Simulation summary

| Crystal | Case | Method | Remark | Result |
|---|---|---|---|---|
| reaction AlH(hfac)* → Al(hfac)* + H* on Al-terminated θ-CuAl2(001) | hfac: hexafluoroacetylacetonate | rev-vdW-DF2 | the saddle has no imaginary mode on a rigid slab | d$_{TS}$(Al-H), breaking bond 3.30 Å; Bader charge on the adsorbate in the transition state (net) -2.22 e; ZPE(TS) − ZPE(reactant state) -0.03 eV |
| AlH$_2$(N(CH$_3$)$_2$)* → AlH(N(CH$_3$)$_2$)* + H* on Al/Ni-terminated NiAl(110) | - | rev-vdW-DF2 | - | d$_{TS}$(Al-H), breaking bond 2.53 Å; abs(ν$_{imag}$) at the TS, rigid slab 447 cm⁻¹; Bader charge on the adsorbate in the transition state (net) -0.04 e; ZPE(TS) − ZPE(reactant state) -0.07 eV |
| AlH$_2$(ads) → AlH(ads) + H(ads) on Al$_3$Sc(111) with mixed Al/Sc termination | - | rev-vdW-DF2 | - | d$_{TS}$(Al-H), breaking bond 2.32 Å; abs(ν$_{imag}$) at the TS, rigid slab 480 cm⁻¹; ZPE(TS) − ZPE(reactant state) -0.06 eV |